DFT results

1. Ba2ZrTiO6 in Fm-3m: MACE-MPA-0 (machine-learned potential) (remark: doubtful: the cell and its end members may not have kept one structure) alloy formation enthalpy from the R3m parent compounds BaTiO<sub>3</sub> and BaZrO<sub>3</sub> 4.323 meV per atom